Simulation summary

| Crystal | Symmetry | System | Method | Result |
|---|---|---|---|---|
| YIn$_2$GaO$_6$ | R3 | same cell size and shape as ScIn$_2$GaO$_6$ | PBEsol | mean nearest-neighbour distance 2.024 angstrom; ⟨d⟩ from the Y site to its 6 NNs 2.252 angstrom |
| TiSiC$_2$ | P3m1 | - | PBE | heat of formation -0.18 eV/atom |
| MnPTe3 | - | sheet | r2SCAN | magnetic moment per atom 0.99 Bohr magnetons per atom |
| Gd$_2$CoGa$_4$Al$_4$ | P4/mmm | - | MACE-MPA-0 (machine-learned potential) | lowest Γ-point phonon frequency excluding acoustic modes (imaginary reported as negative) 68.21 cm-1 |